Calculated properties

## C16H32N4O8S2 (P-1)
r2SCAN+rVV10 results
V/N: 8.5 Å³ per atom

## TlBaVS4 (P21/m, #11)
r2SCAN+rVV10 results
V/N: 27.2 Å³ per atom

## Na2MgRhO4 (P2/m, #10)
r2SCAN meta-GGA results
V/N: 10.6 Å³ per atom

## Sc6AgAl5 (Cmmm, #65)
r2SCAN meta-GGA results
V/N: 19.5 Å³ per atom

## Pd5CdAs (P4/mmm, #123)
r2SCAN meta-GGA results
V/N: 16.1 Å³ per atom

## NiZn8 (I4/mmm, #139)
r2SCAN meta-GGA results
V/N: 13.3 Å³ per atom

## ScSe2Br2 (P-1, #2)
r2SCAN+rVV10 results
V/N: 29.1 Å³ per atom

## CsScSe2 (R-3m)
r2SCAN+rVV10 results
V/N: 28.7 Å³ per atom

## HgHI (C2, #5)
r2SCAN+rVV10 results
V/N: 29.8 Å³ per atom

## Zr2Rh2Ag (P4/mbm, #127)
r2SCAN meta-GGA results
V/N: 18.1 Å³ per atom

## Mn2Co (Cmcm, #63)
r2SCAN meta-GGA results
V/N: 12.4 Å³ per atom

## Zr4CoGa (P4/mcc, #124)
r2SCAN meta-GGA results
V/N: 19.5 Å³ per atom

## Ba4SrB3N6 (Im-3m, #229)
r2SCAN meta-GGA results
V/N: 18.3 Å³ per atom

## Rb3SeS4 (C2/m, #12)
r2SCAN+rVV10 results
V/N: 32.1 Å³ per atom

## La2PtAu3 (Pmm2)
r2SCAN meta-GGA results
V/N: 24.1 Å³ per atom

## Sr2PdPt (Fm-3m)
r2SCAN meta-GGA results
V/N: 24.8 Å³ per atom

## Ca2Cu3ZnAs4 (P-4m2, #115)
r2SCAN meta-GGA results
V/N: 18.1 Å³ per atom

## RbAg(SO4)2 (C2/m)
r2SCAN meta-GGA results
V/N: 14.4 Å³ per atom

## PrSc(BO3)2 (R-3, #148)
r2SCAN meta-GGA results
V/N: 11.7 Å³ per atom

## CuZnAl2 (R-3m, #166)
r2SCAN meta-GGA results
V/N: 14.3 Å³ per atom

## Y5Ga2Al (I4/mcm, #140)
r2SCAN meta-GGA results
V/N: 26.4 Å³ per atom

## MgFeCrO4 (P4122, #91)
r2SCAN+U results
V/N: 10.3 Å³ per atom

## Cs2TlPdF6 (Fm-3m)
r2SCAN meta-GGA results
V/N: 19.7 Å³ per atom

## Pd2US4 (I41/a)
r2SCAN meta-GGA results
V/N: 19.6 Å³ per atom

## RbWSbO6 (Ima2)
r2SCAN meta-GGA results
V/N: 15.2 Å³ per atom

## Y6SiTe3Se2 (C2/m)
r2SCAN+rVV10 results
V/N: 26.6 Å³ per atom

## SrPd (Pnma, #62)
r2SCAN meta-GGA results
V/N: 27.2 Å³ per atom

## CsLaTe2 (R-3m, #166)
r2SCAN+rVV10 results
V/N: 42.9 Å³ per atom

## Cu3Co3Te2O12 (I213, #199)
r2SCAN+U results
V/N: 11.0 Å³ per atom

## 1H-CaAlSi
r2SCAN meta-GGA results
V/N: 22.3 Å³ per atom

## Pa2O3Br4 (C2/m, #12)
r2SCAN+rVV10 results
V/N: 22.8 Å³ per atom

## Ta2Nb7 (C2/m, #12)
r2SCAN meta-GGA results
V/N: 18.0 Å³ per atom